Calculated properties

Task: estimate the rev-vdW-DF2 result for an ordered monolayer of the phosphonic acid C10H6F17O3P (R-PO(OH)2 → RPO3H* + H*, R = 1H,1H,2H,2H-perfluorodecyl, H* on a surface anion) on clean rutile SnO₂ (110) surface (remark: not checked against measurements; sensitive to the slab's thickness; a small difference, which magnifies errors; at one density or more, a proton has passed between the heads, so the equation gives their average form; at one density or more, protons moved, so the layer isn't quite the equation's product).
Answer: incremental reaction energy per added molecule (2.33 → 3.11 nm⁻², negative if exothermic) -2.1 eV

Task: estimate the HSE06-D3//r2SCAN+rVV10 result for SiH₂Cl₂ adsorbed on bare Si(111), with adatoms and rest atoms (2×2) (coverage 0.65 × 10¹⁴ cm⁻², molecular state) (remark: the same calculation in r2SCAN+rVV10 missed its lab check; at best metastable, as a reacted form is lower in r2SCAN+rVV10).
Answer: adsorption energy (negative if bound) -0.56 eV

Task: estimate the PBEsol on rescaled r2SCAN geometries result for a free-standing 0.63 nm diameter [111] nanowire of cubic NTi [Fm3̄m] (periodic Ti₁₂N₁₂ cell of 24 atoms, current parallel to the wire, at 300 K) (remark: not checked against measurements).
Answer: Sharvin conductance 1.40 G₀, specific ballistic conductance Gb/A 0.355 ×10¹⁵ S/m², ratio of ballistic conductance per cross-sectional area to that of the bulk 0.266, σ/σ_bulk in the constant relaxation time approximation with τ = τ_bulk 0.0739 and percentage of ballistic conductance carried by majority-spin electrons 38 %

Task: estimate the transition-state theory on r2SCAN+rVV10 result for the reaction Si-CH3 + HBr → Si-Br + CH4 of one molecule with one Si-CH3 bond in organosilicate glass (SiCOH) with one methyl group to three Si (modelled as Si30C10O55H30) (at one 1.83 Å bond picked as typical, with the attacked Si bonded to 3 O and 1 C, and the leaving C to 3 H and 1 Si at angles of 110°, 110° and 112° to the bond) (remark: not checked against measurements; the glass is a bond-switching model; no tunnelling or back reaction).
Answer: log10 prefactor (s⁻¹, incl. ZPE term, 900 °C) 12.8

Task: estimate the rev-vdW-DF2 result for the reaction Ru(C2H5)Cp(CO)2* → Ru(C2H5)(CO)2* + (Cp)* on Ru(10-15) precovered with 8.9 CO per nm² (surface cell area 1.69 nm²) (remark: this method missed its lab check on clean surfaces' barriers; the barrier may be far too high, as the path may not begin at the reactant's lowest pose; DFT didn't follow the whole path).
Answer: activation energy from the adsorbed reactant 1.11 eV

Task: estimate the HSE06 + one-dimensional multiphonon theory result for the sulfur-vacancy pair (S_C–V_Si) in 4H-CSi [P6₃mc] (at the h site of C and the k site of Si, spin moment 1 μB in charge state -1 and 0 μB in charge state -2) (remark: the carrier changes its orbital on the way; such values missed their lab check badly, and real capture can be far faster).
Answer: direct nonradiative multiphonon electron capture cross section at T = 300 K, initial charge state -1 6e-19 cm², direct nonradiative multiphonon electron capture cross section at T = 150 K, initial charge state -1 1.3e-19 cm², direct nonradiative multiphonon electron capture cross section at T = 450 K, initial charge state -1 1.5e-18 cm², direct multiphonon electron capture coefficient at 300 K for the defect in charge state -1 1.2e-11 cm³/s and activation energy of the electron capture cross-section near 300 K, charge state -1 0.06 eV

Task: estimate the DD-RSH-CAM result for a tungsten dopant on a germanium site in argutite (GeO₂).
Answer: ZPL of the conduction-band-to-defect transition (initial charge state +2) 2.86 eV, Franck–Condon shift for electron capture at charge +2 0.96 eV, mean energy of the phonons coupled to electron capture by a center of charge +2 89 meV, lower limit on the Huang–Rhys factor for electron capture by a center of charge +2 10.8, classical barrier for electron capture by multiphonon emission at a center of charge +2 0.93 eV and PL band maximum ħω_max for radiative capture of a CBM electron in charge state +2 1.90 eV

Task: estimate the PBEsol ΔSCF on r2SCAN+rVV10 geometries result for an F atom (bonded to B) of intact adsorbed BF3 on clean (100) facet of the cubic polymorph of TaN (distorted structure) (adsorption density 0.65 nm⁻²) (remark: its lab check passed, but had no case like this; the thin slab distorts; the surface is metastable, as it has a lower form; the slab is probably too thin, so it may be 0.4 eV off).
Answer: EB(F 1s) (EF = 0, calibrated to one experimental line) 687.05 eV

Q: What does PBEsol with a finer k-mesh on r2SCAN+rVV10 geometries give for tetragonal (P4mm) BaTiO₃(001) sandwiched between short-circuited Pt(001) electrodes (17 cation planes thick, ending in BaO, fcc Pt strained to fit the film, abrupt single-domain model, with Pb in place of all the outermost cations at its top interface, at the bottom electrode) (remark: the same calculation in r2SCAN+rVV10 missed its lab check; includes any change in the interface's bonding)?
A: The change in the interfacial barrier EC − EF on ferroelectric switching (P away from minus toward the electrode) is -0.46 eV.

Task: estimate the r²SCAN result for the phosphorus-sulfur pair (P_Si–S_O) in alpha-quartz O₂Si [P3₂21] (ground-state structure at each charge state q) (remark: not checked against measurements).
Answer: lowest of the three principal elastic dipole components, charge +1, Fermi level pinned to the VBM (positive = lattice dilation) -1.6 eV, elastic dipole P_mid (intermediate eigenvalue, positive for outward expansion of the crystal), charge +1, EF = VBM 1.3 eV and largest principal elastic dipole component, q = +1, Fermi level referenced to and set at the VBM (positive sign for lattice dilation) 7.2 eV

Q: What does harmonic transition-state theory on r2SCAN+rVV10//rev-vdW-DF2 give for the reaction CH3N(CH2)CH2* → CH2N(CH2)CH2* + H* on Pt(111) (remark: the same calculation in rev-vdW-DF2 missed its lab check on barriers)?
A: The log10 of the forward rate constant in s⁻¹ at 200 °C is 7.3, the log10 of the forward rate constant in s⁻¹ at 300 °C is 8.4, the log10 of the forward rate constant in s⁻¹ at 400 °C is 9.2 and the log10(k_rev/s⁻¹) at 300 °C, per site at unit coverages is 3.5.

Task: estimate the ωB97X-D3(BJ) result for gaseous S(OH)(OtBu) (name: (tert-butoxo)(hydroxo)sulfur).
Answer: minimum center–ligand bond length r(S–O) 1.619 angstrom, longest center-to-ligand S–O distance 1.645 angstrom and ∠O–S–O 104 deg

Task: estimate the RPBE on r2SCAN geometries result for the recoil ejection of I from the surface of initially clean Cu(111) with 6.1 I atoms added per nm² (momentum imparted along the outward normal to the topmost atom, I, held to the surface by 3 I-Cu bonds, 0.66 nm² surface cell at 0 K) (remark: the same calculation in r2SCAN missed its lab check on differences between elements' cohesive energies).
Answer: rigid dissociation energy for loss of neutral I (no atoms relaxed) 2.09 eV

Q: What does DD-PBE0 on HSE06 geometries give for a cobalt dopant on an aluminum site in AlN (charge +1, spin 5/2, about C3v symmetry, nucleus: Al with 4 N at 1.88 to 1.94 Å, 3.1 Å from the atom with the most spin, mean of 3 alike)?
A: The ²⁷Al quadrupolar coupling constant is 6.42 MHz and the spin-up minus spin-down electron count in the atom's Voronoi cell is 0.012 electrons.

Task: estimate the GGA-PBEsol result for an added S atom in cubic CoSi₂ [Fm3̄m] (kick-out configuration on an Co site) (remark: not checked against measurements; probably only metastable against splitting into two defects).
Answer: E_f − E_f,min for S sites, Co-rich limit bounded by zero native defect formation energy 1.13 eV, E_f − E_f,min for S sites, Si-rich limit bounded by zero native defect formation energy 1.42 eV and formation energy above that of the most favorable S site, for chemical potentials at the middle of their allowed range 0.99 eV

Task: estimate the LAK on r2SCAN geometries result for an In atom (bonded to 4 O and 1 H; to 5 O without the defect; 2.04 Å from the defect) at an O vacancy holding two H (charge +2; as one H on metal and a hydroxyl; the missing O was bonded to 1 In and 2 Zn; nearest metals Zn at 1.7 Å, In at 2.1 Å, Zn at 2.5 Å, In at 3.4 Å and In at 3.5 Å) in indium zinc oxide (amorphous, 2 In per 1 Zn) (remark: such values missed their lab check, which had only other elements; a learned potential made the glass).
Answer: C_Q (e²qQ/h) of ¹¹⁵In 236 MHz

Q: What does RPBE on r2SCAN+rVV10 geometries give for a shorted metal-ferroelectric-metal structure of Pca2_1 Hf₀.₅Zr₀.₅O₂(001) with Nb(110) as top and bottom electrodes (8 cation layers thick, ordered alloy, bcc Nb strained to match the film, abrupt interfaces, single domain, polarization referenced to cubic fluorite) (remark: the same calculation in HSE06 missed its lab check)?
A: The Φn (P pointing toward the interface) is 0.89 eV.

Q: What does rev-vdW-DF2 give for the elementary step CHCF₂* + * → CCF₂* + H* on Rh(100) (remark: this method missed its lab check)?
A: The activation energy from the adsorbed reactant is 0.36 eV.

Q: What does r²SCAN give for oxygen diffusion along the Σ5 (310)[001] symmetric tilt grain boundary in fcc gold (remark: this method missed its lab check)?
A: The segregation energy referenced to the solute's lowest-energy site in bulk Au (negative values favor segregation) is -0.58 eV.

Q: What does HSE give for a lutetium dopant on a hafnium site in m-HfO₂ (charge 0, spin 1/2, about C1 symmetry, nucleus: O with 2 Hf at 2.00 to 2.09 Å and 1 Lu at 2.14 Å, 2.86 Å from the atom with the most spin) (remark: a lower, rearranged state exists)?
A: The Np↑ − Np↓ in the atom's PAW sphere is 0.021 electrons.

Task: estimate the HSE result for near-interfacial V_O defect with one S atom added, a-La₂O₃ on a-SiO₂ (distance from interface 1 into the amorphous La₂O₃: 1.8 Å) (remark: one site in one model; a metastable level; the glass itself may hold the carrier; includes a wider rearrangement of the stack; its depth differs with its charge; a broken-symmetry spin state; this method missed its lab check).
Answer: defect level (-1/-2) above EV of a-La₂O₃ 4.63 eV

Task: estimate the r²SCAN result for wurtzite Al₀.₆₇Sc₀.₃₃N co-doped with 4.17% C and 4.17% O on the anion sublattice (stress-free, one Al₃₂Sc₁₆C₂N₄₄O₂ SQS, most favourable unconstrained ferroelectric reversal path identified in a cell of 48 f.u.) (remark: not checked against measurements).
Answer: ferroelectric switching barrier 65.0 meV per formula unit

Task: estimate the r²SCAN result for a carbon interstitial in rhombohedral AlLaO₃ [R3̄c].
Answer: net atomic charge of C from Bader analysis, defect charge state -2 -1.19 e

Q: What does r2SCAN+rVV10 give for the band of the antisymmetric Si-N stretch of NH2 bonded to two Si (mixed with the bend of NH bonded to two Si; 2 modes per cell) at the reacting site after the step N-MoF5* + NH3 → N-MoF4(NH2)* + HF (earlier: MoF6 binds at N-H and loses F as HF; one surface proton had also moved) on (0001)-oriented β-Si₃N₄ with 6.0 NH₂ and 6.0 NH surface species per nm² (cell area 1.5 nm²) (remark: not checked against measurements; the product may have lower forms; less sure, as it couples to atoms that were held)?
A: The out-of-plane IR intensity per cell is 12 km/mol.

Q: What does HISS give for O_i in a-In-Zn-O (In:Zn = 1:3) (remark: a learned potential made the glass; not checked against measurements; it may sooner change its charge at some sites; a lower hop is often missed)?
A: The standard deviation over sites of the lowest single-hop barrier (charge -2, the spare oxide ion moves on) is 0.38 eV.

Task: estimate the r²SCAN result for an O atom (bonded to 3 Ga; 2.72 Å from the defect) at an O vacancy (charge +2; the missing O was bonded to 2 Ga; nearest metals Ga at 2.5 Å, Ga at 2.9 Å, Ga at 3.2 Å, Ga at 3.4 Å and Ga at 3.6 Å) in amorphous Ga2O3 (remark: such values missed their lab check; a learned potential made the glass; includes a lasting rearrangement of the glass).
Answer: nuclear quadrupole coupling constant C_Q of ¹⁷O 6.99 MHz and electric field gradient asymmetry parameter 0.14

Q: What does LAK on r2SCAN geometries give for a Ga atom (bonded to 5 O; 2.99 Å from the defect) at interstitial H (charge -1; as a hydroxyl; nearest metals Ga at 2.4 Å, Zn at 2.6 Å, In at 2.8 Å, Ga at 3.0 Å and Ga at 3.1 Å) in amorphous In-Ga-Zn-O (In:Ga:Zn = 2:3:1) (remark: such values missed their lab check; a learned potential made the glass; metals trap two of the electrons, and in HSE06 such forms are almost never as stable as charge +1; includes a lasting rearrangement of the glass)?
A: The nuclear quadrupole coupling constant C_Q of ⁷¹Ga is 14.3 MHz.

Q: What does r2SCAN+rVV10 give for polar orthorhombic Hf₀.₅Zr₀.₅O₂ (space group Pca2_1) with 6.25% of the cations replaced by Ga and 6.25% by P (cell and ions relaxed to zero stress, single Hf₁₄Zr₁₄Ga₂P₂O₆₄ SQS cell, single-domain state, 1 along the long axis, 3 along P measured from the fluorite phase) (remark: not checked against measurements)?
A: The elastic tensor component C44 is 78 GPa, the elastic tensor component C55 is 70 GPa and the elastic tensor component C66 is 86 GPa.

Task: estimate the r2SCAN molecular dynamics result for one impact of a neutral 50 eV Ar atom on Ge(100)-2×1 fully covered by Cl-Ge-Ge-Cl dimers (incident along the surface normal, impact point 0.1 Å from the centre of the widest gap among the topmost atoms, path 0.09 Å from Ge at 2.6 Å below the top and 1.91 Å from Ge at 4.0 Å below the top, substrate at 0 K, snapshot at maximum force on the projectile) (remark: the slab is thin for this impact; one trajectory, not a mean).
Answer: projectile depth coordinate measured from the host's highest atom (positive into the solid) 1.37 angstrom

Q: What does RPBE//rev-vdW-DF2 give for the reaction MoH2Cp2(g) + 2 SiH4(g) → MoSi2(s) + CpH(g) + 3/2 C2H4(g) + C2H2(g) + 3 H2(g) (remark: this method missed its lab check, putting depositions too far uphill)?
A: The E_elec(products) − E_elec(reactants) is 0.16 eV, the reaction free energy at 200 °C with each gas at 1 bar is -2.18 eV, the reaction free energy at 300 °C with each gas at 1 bar is -2.67 eV and the reaction free energy at 400 °C with each gas at 1 bar is -3.16 eV.

Q: What does HSE06 ΔSCF give for a Ga atom (bonded to 1 O at 1.90 Å and 3 N at 1.91 to 1.94 Å; bonded to the added O; 1.4 Å into the Al0.25Ga0.75N from the interface at the N face (000-1) of Al0.25Ga0.75N) at an N dangling bond (backed by two Ga and one Al) with O in place of the N (charge 0; 1.1 Å into the Al0.25Ga0.75N from the interface at the N face (000-1) of Al0.25Ga0.75N) in a stack of SiO₂ on the polar planes of Al₀.₂₅Ga₀.₇₅N (remark: atoms' shifts narrowly missed their lab check; one small model of the interface)?
A: The XPS binding-energy shift of Ga 2p from the same atom's defect-free value is 0.28 eV.

Task: estimate the LAK on r2SCAN geometries result for a Ga atom (bonded to 4 O at 1.80 to 1.87 Å) (the higher in coupling of 2 such) in gallium zinc oxide (amorphous, 1 Ga per 1 Zn) (pristine structure from quench run 7) (remark: such values missed their lab check; a learned potential made the glass).
Answer: nuclear quadrupole coupling constant C_Q of ⁷¹Ga -11.9 MHz